With scalar-relativistic r²SCAN, we obtain for an isolated pair of neutral Fe and Ir atoms (lowest electronic state found, relative to the separate atoms) (remark: not checked against measurements; lacks spin-orbit coupling, which matters here) a V(r = 1 Å) of 137.1 eV, a V(r = 1.1 Å) of 80.80 eV, a V(r = 1.2 Å) of 46.86 eV, a V(r = 1.3 Å) of 26.66 eV, a V(r = 1.4 Å) of 14.75 eV and a V(r = 1.5 Å) of 7.556 eV.

With r²SCAN+rVV10, we obtain for 1,2,4-triazole adsorbed on dried amorphous SiO2, with strained, exposed Si and 1.4 free OH per nm² (molecular adsorbate, areal density 0.69 nm⁻²) (remark: one small patch, and a learned potential made the glass; the surface is metastable, as it has a lower form) a deformation energy of the substrate of 1.05 eV, an adsorbate contribution to the deformation energy of 0.09 eV, an adsorbate-slab interaction energy, excluding deformation energies of -2.89 eV and a change in nonlocal dispersion energy on adsorption of -0.22 eV.

With DFT-r2SCAN, we obtain for Al on Y's site next to Si on Y's site in cubic Y2O3 [Ia-3] (charge -1, C1 symmetry, local vibrational mode: the 5th highest of 5 found about its light atoms, mostly of atoms other than the defect's Si and Al) (remark: the structure may be metastable in r2SCAN; may lie within the host's longitudinal optical band) a modal KE fraction (nearby O, 4th highest value of 4) of 0.04 and a fractional contribution to the kinetic energy of the mode from one oxygen atom located 1.80 Å from the defect silicon of 0.02.

Calculations on H on O's site in anatase TiO2 [I41/amd] (in the growth that favours it most, with chemical potentials relative to the elements of -0.71 eV for H and -3.99 eV for O) with r²SCAN with HSE06 band edges (remark: not checked against measurements) yield a formation energy (charge +1, Fermi level at VBM) of -2.46 eV and a midgap formation energy of -0.64 eV.

Calculations on the (Li_Zn + Zn_Ga) complex in monoclinic InGaZnO4 [P2/m] (ordered cation arrangement, most stable geometry at each charge q) with DFT-HSE06 (remark: not checked against measurements) yield a lowest eigenvalue of the elastic dipole tensor in charge state 0 (positive for lattice expansion) of 2.9 eV, a median of the three elastic dipole tensor eigenvalues for the defect with charge 0 (positive when the crystal tends to expand) of 5.0 eV and a P1 in the 0 charge state (elastic dipole principal values ordered P1 ≥ P2 ≥ P3, positive for dilatation of the crystal) of 13.3 eV.

Calculations on adsorbed SiF on the (111) surface of molybdenum (slab area 1.2 × 10⁻¹⁴ cm² per cell) with optB88-vdW//rev-vdW-DF2 (remark: lies above a mixture of thinner and denser layers in rev-vdW-DF2) yield an integral formation energy per adsorbate at 6.7 nm⁻² coverage, vs. HF(g), SiH4(g) and H2(g) of -2.70 eV.

With transition-state theory on rev-vdW-DF2//r²SCAN+rVV10, we obtain for tetrakis(dimethylamido)hafnium adsorbed on a full inhibitor layer of bis(dimethylamino)dimethylsilane (bound by SiMe2(NMe2)2 + H* → SiC4H12N* + C2H7N; 2.0 per nm²) on β-Si3N4(0001) with 6.0 OH and 6.0 NH per nm² (1.50 nm² cell, gas at 10 Pa) (remark: not checked against measurements; the slab has a lower form; with estimated vibrations) a log10(equilibrium coverage) of the molecularly adsorbed species at 250 °C, as a fraction of sites and with reactions neglected of -10.9.

Calculations on Cl⁻ formation via the gas-phase ion-pair process NiCl + e → Cl⁻ + Ni⁺ + e with B2GP-PLYP-D3(BJ)//ωB97X-D3(BJ) (remark: not checked against measurements; the double hybrid and the other functionals disagree; spin-contaminated; an electronic state is unsure) yield a 0 K thermochemical threshold energy of 6.96 eV.